Computed values

- InNiO$_3$ (11$\bar{2}$0) [R3c], thickness t = 10.4 Å: HISS (remark: doubtful: it includes the strain energy of another functional's geometry) surface energy σ 1.00 J/m²
- Nb$_2$CrFe$_3$ [R$\bar{3}$m], neutral Cr-on-Nb antisite, cell size N$_{atoms}$ = 24: DFT-r2SCAN (remark: doubtful) average outward displacement of the defect's nearest neighbors -0.028 angstrom, largest host-atom relaxation distance 0.070 angstrom
- PtTa$_2$S$_6$ [C2/m], substitutional P on the S site (site 1 of 3), 1-in-18 replacement: PET-OMAD-S (machine-learned potential) (remark: doubtful: it includes the strain energy of another functional's geometry) substitution energy 1.56 eV
- Al$_3$B$_2$P$_4$As [Cm]: r2SCAN-L (remark: doubtful) reciprocal of the direction-averaged inverse hole effective mass 0.359 m₀
- InAl$_3$N$_4$ [Amm2], neutral Al-on-In antisite, cell size N$_{atoms}$ = 32: DFT-r2SCAN average outward displacement of the defect's nearest neighbors -0.194 angstrom, largest host-atom relaxation distance 0.199 angstrom
- CuAg2Sn3Sb3 [R3]: HISS computed E$_g$ 0.00 eV
- Mg$_5$HfAu$_6$ (100) [C2/m], thickness t = 7.0 Å: DFT-PBEsol surface energy σ 0.96 J/m²
- In$_7$Al [Fm$\bar{3}$m], neutral Al-site vacancy, cell size N$_{atoms}$ = 32: DFT-HSE06 (remark: doubtful) DOS within ~0.4 eV of E$_F$ 0.513 states/eV per atom
- InGaSTe [R3m], freestanding sheet, number of layers: 1: r2SCAN+D3(BJ)-ATM+SOC (remark: doubtful) VBM depth below vacuum 6.01 eV
- LaGa$_2$Ge$_2$ [P$\bar{3}$m1]: DFT-PBEsol DOS within ~0.2 eV of E$_F$ 0.391 states/eV per atom
- WCo$_2$Pt [Cmcm]: DFT-PBEsol ΔE$_f$ -0.21 eV atom⁻¹
- CdO (110) [I4/mcm], thickness t = 10.8 Å: DFT-HSE06 computed E$_g$ 1.29 eV; vs lab value: bulk CdO (phase not stated): band gap 0.84 eV (100 K, indirect, thermoreflectance)
- Li$_3$TaO$_4$ [P2/c]: DFT-PBEsol unit cell dimension a 5.105 angstrom, cell parameter along the b axis 6.021 angstrom, lattice parameter c 5.102 angstrom
- Na2BeGeSe4 [I-4], neutral Se-on-Na antisite (site 2 of 2), 32-atom cell, from the pure elements: DFT (LDA) (remark: doubtful: it includes the strain energy of another functional's geometry) defect formation energy 3.49 eV
- InP (001) [P4$_2$/mnm], thickness t = 6.2 Å: vdW-DF3-opt2 computed E$_g$ 0.31 eV; vs lab value: bulk InP (phase not stated): band gap 1.34 eV (direct, optical)
- Pb$_4$CdS$_5$ (110) [I4], thickness t = 6.5 Å: DFT-HSE06 computed E$_g$ (direct) 2.653 eV